First-principles data

Compound; Case; Functional; Remark; H-F distance at the transition state (a bond that the reaction forms) [Å]; Si-O distance at the transition state (a bond that the reaction forms) [Å]; H-O distance at the transition state (a bond that the reaction forms) [Å]; O-H distance at the transition state (a bond that the reaction breaks, shorter of two) [Å]; O-H distance at the transition state (a bond that the reaction breaks, longer of two) [Å]; Si-F distance at the transition state (a bond that the reaction breaks) [Å]
amorphous SiO2 with 4.1 OH per nm²; "reaction O-H* + O-SiF3* → (O)2SiF2* + HF (later ligand exchange; following O-H* + SiF4 → O-SiF3* + HF; the grafted Si is bonded to one O of the surface), 1.45 nm² cell"; r2SCAN+rVV10; one patch of a glass that a learned potential made; 1.45; 1.74; 1.08; 1.03; 1.39; 1.74